| Formula | Space group | System | Theory | Remark | Result |
|---|---|---|---|---|---|
| corundum (Al2O3) | - | yttrium substitutional on aluminum neighboring a carbon substitutional on aluminum, charge +2, spin 1/2, about C1 symmetry, nucleus: O with 4 Al at 1.88 to 2.05 Å, 2.34 Å from the atom with the most spin | r²SCAN on HSE06 geometries | in a test radical the isotropic part was over 25% off the all-electron value | ¹⁷O isotropic hyperfine coupling constant -43.3 MHz; A_dip(¹⁷O) (A∥ = A_iso + 2A_dip) -38.6 MHz |
| baddeleyite-type HfO2 | - | silicon substitutional on hafnium neighboring a niobium substitutional on hafnium, charge 0, spin 1/2, about C1 symmetry, nucleus: O with 3 Hf at 2.11 to 2.24 Å and 1 Nb at 2.21 Å, 2.21 Å from the atom with the most spin | DD-PBE0 on HSE06 geometries | - | ¹⁷O isotropic hyperfine coupling constant 0.43 MHz; A_dip(¹⁷O) (A∥ = A_iso + 2A_dip) -3.97 MHz; ¹⁷O quadrupolar coupling constant C_Q -1.07 MHz; net spin within the atom's Voronoi cell 0.032 electrons |
| monoclinic ZrO2 | P21/c | Ni on Zr's site, charge +2, spin 1, about C1 symmetry, nucleus: O with 1 Ni at 1.86 Å and 2 Zr at 2.11 to 2.17 Å, 2.59 Å from the atom with the most spin | r²SCAN on HSE06 geometries | a lower, rearranged state exists; in a test radical the isotropic part was over 25% off the all-electron value | ¹⁷O isotropic hyperfine coupling constant -3.86 MHz; A_dip(¹⁷O) (A∥ = A_iso + 2A_dip) -3.92 MHz |
| cubic Y2O3 | - | yttrium vacancy neighboring a nitrogen substitutional on oxygen, charge 0, spin 1, on the Y site with 6 O at a mean 2.28 Å, about C1 symmetry, nucleus: O with 1 N at 1.26 Å and 2 Y at 2.61 to 2.63 Å, 1.26 Å from the atom with the most spin | DD-PBE0 on HSE06 geometries | - | ¹⁷O isotropic hyperfine coupling constant -27.7 MHz; A_dip(¹⁷O) (A∥ = A_iso + 2A_dip) 24.7 MHz; ¹⁷O quadrupolar coupling constant C_Q -8.16 MHz; net spin within the atom's Voronoi cell 0.544 electrons |